Relaxed structures from a DFT study of the reaction Si-H* + In(acac)3 → Si-In(acac)2* + Hacac (ligand exchange on a hydrogen-ended surface) on Si(100)-(2×1), with one H on each dimer atom

They can include metastable forms, forms that only their symmetry keeps from distorting, and reference structures, such as a clean host or a free molecule. Many lattices were held, and may come from another functional. Learned potentials proposed many of the starting structures, and made any amorphous part.

A slab (10 C, 37 H, 1 In, 4 O and 56 Si atoms), relaxed in r2SCAN+rVV10 with the first 32 atoms held:
108
Lattice="10.8715 0 0 0 10.8715 0 0 0 30" pbc="T T F"
H 0.806 0.806 6.005
H 6.239 0.804 6
H 1.912 1.912 6.005
H 7.35 1.914 6
H 3.524 3.524 6.005
H 8.957 3.522 6
H 4.63 4.63 6.005
H 10.068 4.632 6
H 0.804 6.239 6
H 6.242 6.242 6.005
H 7.348 7.348 6.005
H 1.914 7.35 6
H 3.522 8.957 6
H 8.959 8.959 6.005
H 4.632 10.068 6
H 10.066 10.066 6.005
Si 0 0 6.928
Si 5.436 0 6.928
Si 2.718 2.718 6.928
Si 8.154 2.718 6.928
Si 0 5.436 6.928
Si 5.436 5.436 6.928
Si 2.718 8.154 6.928
Si 8.154 8.154 6.928
Si 4.077 1.359 8.287
Si 9.513 1.359 8.287
Si 1.359 4.077 8.287
Si 6.795 4.077 8.287
Si 4.077 6.795 8.287
Si 9.513 6.795 8.287
Si 1.359 9.513 8.287
Si 6.795 9.513 8.287
Si 8.129 0.024 9.643
Si 5.458 2.695 9.644
Si 10.851 2.739 9.641
Si 8.178 5.41 9.64
Si 2.695 5.458 9.643
Si 0.022 8.13 9.643
Si 5.412 8.178 9.64
Si 2.743 10.848 9.641
Si 1.365 1.361 10.914
Si 4.075 4.076 10.92
Si 6.794 6.794 10.907
Si 9.51 9.512 10.915
Si 6.794 1.36 11.085
Si 9.512 4.072 11.081
Si 1.359 6.794 11.082
Si 4.079 9.514 11.082
Si 0.003 0.002 12.221
Si 2.719 2.716 12.239
Si 5.437 5.441 12.227
Si 8.146 8.151 12.223
Si 5.435 0.002 12.486
Si 8.155 2.715 12.486
Si 10.87 5.431 12.479
Si 2.72 8.155 12.48
Si 9.594 1.275 13.717
Si 4.001 1.434 13.736
Si 1.429 3.996 13.727
Si 6.718 4.159 13.718
Si 4.156 6.722 13.722
Si 9.43 6.867 13.708
Si 6.87 9.433 13.717
Si 1.282 9.59 13.712
Si 2.203 0.503 14.941
Si 4.928 3.238 14.936
Si 3.221 4.934 14.933
Si 7.645 5.947 14.94
Si 5.942 7.652 14.946
Si 10.358 8.659 14.913
Si 8.655 10.361 14.936
Si 0.5 2.206 14.952
H 2.576 0.103 16.328
H 0.114 2.574 16.346
H 5.321 2.908 16.334
H 2.852 5.312 16.332
H 8.025 5.568 16.336
H 5.574 8.037 16.343
H 10.732 8.246 16.297
In 8.229 0.043 17.384
O 6.13 0.58 17.673
H 3.667 1.613 17.855
H 1.696 9.139 17.921
O 10.269 10.506 18.144
O 8.602 1.949 18.263
C 5.681 1.426 18.507
C 4.206 1.35 18.771
O 7.674 9.414 18.809
C 10.656 9.482 18.784
H 8.802 4.528 18.868
C 1.273 9.323 18.914
H 3.943 0.315 19.004
C 7.804 2.654 18.969
C 6.438 2.421 19.15
H 1.699 10.265 19.269
H 7.102 6.87 19.355
C 8.418 8.537 19.367
C 9.814 8.513 19.362
H 3.884 2.01 19.576
C 8.444 3.836 19.638
H 1.558 8.509 19.581
H 5.907 3.092 19.813
H 10.293 7.693 19.882
C 7.666 7.456 20.089
H 9.321 3.501 20.198
H 7.758 4.362 20.3
H 8.324 6.793 20.649
H 6.937 7.914 20.761

A slab (10 C, 37 H, 1 In, 4 O and 56 Si atoms), relaxed in r2SCAN+rVV10 with the first 32 atoms held:
108
Lattice="10.8715 0 0 0 10.8715 0 0 0 30" pbc="T T F"
H 0.806 0.806 6.006
H 6.239 0.804 6
H 1.912 1.912 6.006
H 7.35 1.914 6
H 3.524 3.524 6.006
H 8.957 3.522 6
H 4.63 4.63 6.006
H 10.068 4.632 6
H 0.804 6.239 6
H 6.242 6.242 6.006
H 7.348 7.348 6.006
H 1.914 7.35 6
H 3.522 8.957 6
H 8.959 8.959 6.006
H 4.632 10.068 6
H 10.066 10.066 6.006
Si 0 0 6.928
Si 5.436 0 6.928
Si 2.718 2.718 6.928
Si 8.154 2.718 6.928
Si 0 5.436 6.928
Si 5.436 5.436 6.928
Si 2.718 8.154 6.928
Si 8.154 8.154 6.928
Si 4.077 1.359 8.287
Si 9.513 1.359 8.287
Si 1.359 4.077 8.287
Si 6.795 4.077 8.287
Si 4.077 6.795 8.287
Si 9.513 6.795 8.287
Si 1.359 9.513 8.287
Si 6.795 9.513 8.287
Si 8.13 0.025 9.643
Si 5.46 2.694 9.641
Si 10.85 2.741 9.644
Si 8.178 5.412 9.642
Si 2.693 5.459 9.643
Si 0.021 8.132 9.642
Si 5.414 8.177 9.643
Si 2.743 10.848 9.641
Si 1.363 1.359 10.914
Si 4.076 4.074 10.912
Si 6.795 6.792 10.915
Si 9.511 9.514 10.916
Si 6.797 1.364 11.083
Si 9.512 4.077 11.085
Si 1.353 6.794 11.081
Si 4.078 9.513 11.083
Si 0.001 0.003 12.226
Si 2.72 2.718 12.231
Si 5.435 5.43 12.225
Si 8.15 8.155 12.229
Si 5.438 0.005 12.481
Si 8.154 2.722 12.49
Si 10.866 5.438 12.488
Si 2.711 8.154 12.477
Si 9.593 1.283 13.719
Si 4.006 1.438 13.725
Si 1.438 4.002 13.722
Si 6.713 4.157 13.728
Si 4.148 6.716 13.705
Si 9.427 6.877 13.729
Si 6.875 9.446 13.717
Si 1.275 9.587 13.718
Si 2.215 0.5 14.931
Si 0.517 2.205 14.933
Si 3.229 4.931 14.938
Si 7.621 5.963 14.937
Si 5.92 7.664 14.922
Si 10.351 8.674 14.941
Si 4.931 3.225 14.952
Si 8.653 10.386 14.951
H 2.583 0.115 16.329
H 0.175 2.568 16.338
H 5.311 2.847 16.346
H 2.848 5.318 16.331
H 7.974 5.6 16.337
H 5.492 8.046 16.299
H 10.736 8.297 16.335
In 8.128 0.087 17.381
H 9.867 4.583 17.459
O 8.566 2.225 17.67
O 7.528 8.969 18.12
O 6.25 0.696 18.183
H 6.382 6.584 18.235
H 3.678 1.228 18.324
C 9.416 2.757 18.448
C 9.471 4.258 18.427
H 8.458 4.658 18.502
C 6.474 8.645 18.745
C 5.357 0.008 18.786
O 9.649 10.682 18.857
C 6.378 7.198 19.142
C 5.418 9.514 19.075
C 4.153 0.798 19.211
H 10.097 4.667 19.22
C 10.303 2.064 19.291
C 10.379 0.679 19.445
H 4.574 9.088 19.602
H 7.27 6.926 19.713
H 5.484 6.975 19.725
H 3.427 0.194 19.753
H 4.477 1.635 19.835
H 0.115 2.661 19.882
H 1.103 10.213 19.869
C 0.511 0.094 20.397
H 1.168 0.846 20.832
H 10.848 10.442 21.196

A slab (10 C, 37 H, 1 In, 4 O and 56 Si atoms), relaxed in r2SCAN+rVV10 with the first 32 atoms held:
108
Lattice="10.8715 0 0 0 10.8715 0 0 0 30" pbc="T T F"
H 0.806 0.806 6.005
H 6.239 0.804 6
H 1.912 1.912 6.005
H 7.35 1.914 6
H 3.524 3.524 6.005
H 8.957 3.522 6
H 4.63 4.63 6.005
H 10.068 4.632 6
H 0.804 6.239 6
H 6.242 6.242 6.005
H 7.348 7.348 6.005
H 1.914 7.35 6
H 3.522 8.957 6
H 8.959 8.959 6.005
H 4.632 10.068 6
H 10.066 10.066 6.005
Si 0 0 6.928
Si 5.436 0 6.928
Si 2.718 2.718 6.928
Si 8.154 2.718 6.928
Si 0 5.436 6.928
Si 5.436 5.436 6.928
Si 2.718 8.154 6.928
Si 8.154 8.154 6.928
Si 4.077 1.359 8.287
Si 9.513 1.359 8.287
Si 1.359 4.077 8.287
Si 6.795 4.077 8.287
Si 4.077 6.795 8.287
Si 9.513 6.795 8.287
Si 1.359 9.513 8.287
Si 6.795 9.513 8.287
Si 8.13 0.023 9.642
Si 5.46 2.693 9.64
Si 10.85 2.74 9.642
Si 8.177 5.41 9.641
Si 2.695 5.46 9.642
Si 0.022 8.133 9.641
Si 5.413 8.176 9.643
Si 2.743 10.847 9.642
Si 1.362 1.358 10.914
Si 4.079 4.075 10.911
Si 6.795 6.791 10.914
Si 9.511 9.513 10.917
Si 6.792 1.356 11.083
Si 9.511 4.074 11.082
Si 1.361 6.8 11.08
Si 4.078 9.512 11.084
Si 0.001 0.002 12.228
Si 2.724 2.717 12.226
Si 5.436 5.431 12.228
Si 8.15 8.152 12.227
Si 5.433 0 12.488
Si 8.15 2.714 12.483
Si 0.001 5.44 12.473
Si 2.717 8.157 12.487
Si 9.585 1.277 13.719
Si 3.998 1.438 13.729
Si 1.436 4.003 13.705
Si 6.715 4.148 13.724
Si 4.154 6.714 13.719
Si 9.44 6.873 13.714
Si 6.87 9.432 13.72
Si 1.28 9.596 13.726
Si 2.196 0.525 14.941
Si 0.494 2.229 14.927
Si 3.223 4.924 14.934
Si 7.654 5.938 14.929
Si 5.949 7.635 14.932
Si 10.357 8.668 14.933
Si 8.648 10.367 14.945
Si 4.929 3.223 14.951
H 2.568 0.162 16.338
H 0.112 2.658 16.303
H 5.306 2.848 16.347
H 2.834 5.303 16.328
H 8.035 5.567 16.327
H 5.582 7.98 16.335
H 10.73 8.286 16.328
In 8.16 10.859 17.398
H 3.683 9.146 17.548
O 6.036 10.433 17.754
O 10.181 0.56 18.07
H 1.699 1.714 18.19
O 7.601 1.872 18.216
H 7.263 4.526 18.433
C 4.021 9.51 18.524
C 5.521 9.567 18.526
H 3.623 10.522 18.635
C 10.526 1.577 18.744
C 8.309 2.724 18.855
O 8.473 9.333 18.868
C 1.11 1.646 19.11
C 9.673 2.621 19.142
C 7.551 3.937 19.311
C 6.231 8.673 19.348
H 3.619 8.861 19.303
C 7.62 8.601 19.474
H 1.399 0.713 19.602
H 10.116 3.431 19.708
H 1.347 2.493 19.752
H 6.626 3.622 19.801
H 8.942 6.982 19.855
H 5.646 7.981 19.941
H 8.135 4.565 19.983
C 8.223 7.592 20.409
H 7.475 6.95 20.875
H 8.785 8.117 21.187
